First-principles data

compound; symmetry; theory; non-SOC r2SCAN band gap [eV]; lab value
LaCaPS; R3m; DFT-r2SCAN; 1.13; -
AlS; R3̄m; DFT-r2SCAN; 1.69; -
Bi₂Pb₂Se₅; P3̄m1; DFT-r2SCAN; 0.76; -
Zr₃CeBa₄O₁₂; Im3̄m; DFT-r2SCAN; 2.71; -
Cs2PbCd2Se4; C2/m; DFT-r2SCAN; 1.86; -
Sc2TeSe2; Immm; DFT-r2SCAN; 0.92; -
HfAg₃LiTe₄; P4̄3m; DFT-r2SCAN; 1.90; -
CuCaSbTe₃; P2₁/m; DFT-r2SCAN; 0.77; -
Ta₃InO₉; Pnma; DFT-r2SCAN; 2.82; -
ZnNa₂Ge₂S₆; Cc; DFT-r2SCAN; 2.76; band gap 3.25 eV
Na₂KSbCl₆; R3; DFT-r2SCAN; 3.93; -
CdZnF4; I41/a; DFT-r2SCAN; 4.21; -
CsCuB₂F₈; R3̄; DFT-r2SCAN; 2.16; -
CuAcCl₄; I4₁/a; DFT-r2SCAN; 3.08; -
BaAlSi4O3N5; Cmc21; DFT-r2SCAN; 3.66; -
Na₃PS₃; P2₁3; DFT-r2SCAN; 2.85; -